DFT results

HSE06 run on orthorhombic LiZn2InSe4 [Pmn21] finished: net magnetic moment μ = 0.0 Bohr magnetons per atom